DFT results

RuPtCoAl₃ (P4mm), -3% equibiaxial strain in (001); PBEsol; density of states within about 0.2 eV of the Fermi level 0.426 states/eV per atom; spin polarisation near the Fermi level 11.77 %; largest spin moment on one atom 0.226 μB; energy relative to the unstrained cell 26.25 meV/atom; mean in-plane stress, positive in tension -10.68 GPa
Sn₃Se₄Te₂ (P3m1), at 3 GPa; MS1; density of states within about 0.2 eV of the Fermi level 0.414 states/eV per atom
Ag2BiTlSe4 (C2/m); PBEsol; density of states within about 0.2 eV of the Fermi level 0.402 states/eV per atom
Nb₂PdS₄ (C2/m); optB86b-vdW; density of states within about 0.2 eV of the Fermi level 0.539 states/eV per atom
Ag₃Al₅ (Cm), -1% equibiaxial strain in (001); PBEsol; density of states within about 0.2 eV of the Fermi level 0.255 states/eV per atom; energy relative to the unstrained cell 1.746 meV/atom; mean in-plane stress, positive in tension -1.692 GPa
Pt2PdNi3 (P3m1); LDA; density of states within about 0.2 eV of the Fermi level 1.750 states/eV per atom; spin polarisation near the Fermi level -61.62 %; largest spin moment on one atom 0.786 μB
Y₂W (I4/mmm), at 2 GPa; PBEsol; density of states within about 0.2 eV of the Fermi level 1.414 states/eV per atom; mean Fermi velocity 3.446 10⁵ m/s
RhHf (Pm-3m); LDA; density of states within about 0.2 eV of the Fermi level 0.874 states/eV per atom; mean Fermi velocity 5.823 10⁵ m/s
Pt₂NiCo₃ (C2/m); HSE06; density of states within about 0.2 eV of the Fermi level 0.330 states/eV per atom; spin polarisation near the Fermi level -23.53 %; largest spin moment on one atom 2.275 μB
La₄SbP₂Te (P2/m), constrained to the La₄SbP₂Se lattice; PBEsol; density of states within about 0.2 eV of the Fermi level 0.320 states/eV per atom; shear modulus (Hill average) 41.18 GPa; Young's modulus (Hill average) 105.8 GPa; Poisson's ratio (Hill average) 0.284; longitudinal speed of sound in a polycrystal 4.654 km/s; transverse speed of sound in a polycrystal 2.554 km/s
auricupride (AuCu₃); r2SCAN; density of states within about 0.2 eV of the Fermi level 0.281 states/eV per atom; shear modulus (Hill average) 51.34 GPa; Young's modulus (Hill average) 139.2 GPa; elastic constant C11 201.2 GPa; elastic constant C12 140.7 GPa; elastic constant C44 73.17 GPa [experiment: C11 190.7 GPa (single crystal), C12 138.3 GPa (single crystal), C44 68 GPa (L1_2, single crystal, 298 K); AuCu3 (fcc, Fm-3m): Young's modulus 114.74 GPa (polycrystal)]
FeTi₂BiO₆ (I4mm); PBEsol; density of states within about 0.2 eV of the Fermi level 0.548 states/eV per atom; spin polarisation near the Fermi level -56.70 %; largest spin moment on one atom 3.335 μB
Ni2In (C2/m); PBEsol; density of states within about 0.2 eV of the Fermi level 0.817 states/eV per atom
Zr₂Ag (Cmmm), constrained to the Ti₂Ag lattice; PBEsol+SOC; density of states within about 0.2 eV of the Fermi level 1.306 states/eV per atom
Mn3Pd4 (C2/m); HSE06 (remark: not the ground state); density of states within about 0.2 eV of the Fermi level 0.276 states/eV per atom; spin polarisation near the Fermi level -11.05 %; largest spin moment on one atom 4.412 μB
NbRu₃ (I4/mmm), [001] axis strained uniaxially by -1.2%; r2SCAN+rVV10; density of states within about 0.2 eV of the Fermi level 1.020 states/eV per atom; mean Fermi velocity 4.600 10⁵ m/s; energy relative to the unstrained cell 2.005 meV/atom; uniaxial stress, positive in tension -3.130 GPa
Pd₃ZrSSe₄ (P3m1); rev-vdW-DF2; density of states within about 0.2 eV of the Fermi level 0.625 states/eV per atom
molybdenum(III) sulfide (P2₁/m), [010] axis strained uniaxially by +1%; PBEsol; density of states within about 0.2 eV of the Fermi level 0.432 states/eV per atom; energy relative to the unstrained cell 1.025 meV/atom; uniaxial stress, positive in tension 2.165 GPa
Hf5Pd (Cmmm); PBEsol; density of states within about 0.2 eV of the Fermi level 1.173 states/eV per atom
Sn₃S₃Se₂Te (P3m1), +1.6% equibiaxial strain in (0001); LDA (remark: doubtful: the average over energy may be far from the value at the Fermi level itself, and can even change the other way); density of states within about 0.2 eV of the Fermi level 0.149 states/eV per atom
MnNi₅ (C2/m); r2SCAN; density of states within about 0.2 eV of the Fermi level 0.818 states/eV per atom; spin polarisation near the Fermi level -62.92 %; largest spin moment on one atom 3.509 μB
CaPtPdGe2 (I-4m2); LDA; density of states within about 0.2 eV of the Fermi level 0.519 states/eV per atom
Pb₇Bi₂ (P-31m), -1.6% equibiaxial strain in (0001); PBEsol (remark: doubtful: the k-mesh, or the interpolation on it, may be too coarse); density of states within about 0.2 eV of the Fermi level 0.638 states/eV per atom; energy relative to the unstrained cell 3.945 meV/atom; mean in-plane stress, positive in tension -1.198 GPa
BaPt₂B₂ (I4/mmm); MS-PBEl; density of states within about 0.2 eV of the Fermi level 0.247 states/eV per atom
Pt₅Mn (P4/mmm); PBEsol (remark: not the ground state); density of states within about 0.2 eV of the Fermi level 1.335 states/eV per atom; spin polarisation near the Fermi level 19.57 %; shear modulus (Hill average) 77.35 GPa; Young's modulus (Hill average) 209.9 GPa; elastic constant C11 392.3 GPa; elastic constant C12 141.8 GPa
NaTlAs (C2/m); r2SCAN+D3(BJ); density of states within about 0.2 eV of the Fermi level 0.336 states/eV per atom
Ga3Al2PSb4 (R3m), -3.6% uniaxial strain along [11-20]; PBEsol; density of states within about 0.2 eV of the Fermi level 0.029 states/eV per atom; energy relative to the unstrained cell 9.455 meV/atom; uniaxial stress, positive in tension -3.159 GPa
BaSrNiSbO₆ (F-43m); SCAN+rVV10; density of states within about 0.2 eV of the Fermi level 0.160 states/eV per atom
Sc₃Se₂S₂ (C2/m), [010] axis strained uniaxially by -1%; r2SCAN; density of states within about 0.2 eV of the Fermi level 0.438 states/eV per atom; energy relative to the unstrained cell 0.806 meV/atom; uniaxial stress, positive in tension -1.085 GPa
YCo3Ni2 (P6/mmm), spins parallel; SOGGA; density of states within about 0.2 eV of the Fermi level 1.248 states/eV per atom; spin polarisation near the Fermi level -64.65 %; largest spin moment on one atom 1.439 μB
Ba₂NiLi₃Si₂ (P3m1); SG4; density of states within about 0.2 eV of the Fermi level 0.452 states/eV per atom
Mg2NiAg (Fm-3m); HSE06; density of states within about 0.2 eV of the Fermi level 0.340 states/eV per atom; mean Fermi velocity 10.30 10⁵ m/s; shear modulus (Hill average) 29.84 GPa; Young's modulus (Hill average) 79.26 GPa; elastic constant C11 93.95 GPa; elastic constant C12 68.31 GPa